| Crystal | Symmetry | System | Functional | Defect formation energy at mid-gap [eV] |
|---|---|---|---|---|
| hexagonal O3ScY | P6_3cm | Er_Y defect, Wyckoff 2a (0, 0, 0), at the chemical potential limit that most favors the defect | r2SCAN with HSE06 band edges | 0.12 |